Zr4As5P3 (Pm) by PBE (remark: doubtful: it includes the strain energy of another functional's geometry) -> formation energy referenced to the Pnma phases of ZrAs2 and ZrP2 15.54 meV/atom